ScSiY (space group I4/mmm, no. 139) by BEEF-vdW → calculated bandgap energy 0.0 eV
Ag2MgS4Sn (space group I222, no. 23) by r²SCAN → formation energy -0.6 eV/atom
CuHg2InS4 (space group Cm, no. 8), (100) plane strained biaxially by -3.6% by N12 → strain energy per atom 20.84 meV per atom, ⟨σ_∥⟩ (tension positive) -3.868 GPa
O8Pd4Sr (space group R-3m, no. 166), using the SrNi4O8 cell parameters by SCAN+rVV10 (remark: doubtful: a missing or small moment may come from starting with too little spin, or none) → calculated bandgap energy 0.0 eV
Cd2HgSeTe2 (space group Imm2, no. 44) by PET-MAD-S 1.6 (machine-learned potential) → formation energy -0.3 eV/atom
Ga2InSe4 (space group P-42m, no. 111), (100) plane strained biaxially by +2.4% by LDA → volume per atom 26 A^3/atom
MgGa2HfO6 (space group R3) by r²SCAN → volume per atom 10 A^3/atom
BaSb3 (space group P21/c, no. 14), (001) plane strained biaxially by -3.6%, remaining dimensions unchanged by GGA-PBEsol (remark: doubtful: the gap is so narrow that the bands may be crossed or inverted) → calculated bandgap energy 0.0 eV